[r2SCAN + SOC] BaIr2B2 in I4/mmm, electrons (remark: The undoped crystal's own electrons and holes change the coefficient by 10 μV/K or more up to 10²¹ per cm³ at 300 K, up to 10²¹ at 600 K and up to 10²¹ at 900 K, and the second set's often at heavier doping and lower temperature too. Those values, of which some even have their sign reversed, hang on the overlap, and on giving electrons and holes the same relaxation time. r2SCAN can close a real gap. HSE06 gives these bands no gap): Seebeck coefficient at 600 K (doping 1e+18 per cm³) = 10 μV/K, Seebeck coefficient at 600 K (doping 1e+19 per cm³) = 10 μV/K, Seebeck coefficient at 600 K (doping 1e+20 per cm³) = 10 μV/K, Seebeck coefficient at 600 K (doping 1e+21 per cm³) = 8 μV/K